- one Mn atom on free-standing pristine monolayer 1T-HfS2: r2SCAN+rVV10 (remark: not checked against measurements) energy barrier for passing through the monolayer from the landing site 3.03 eV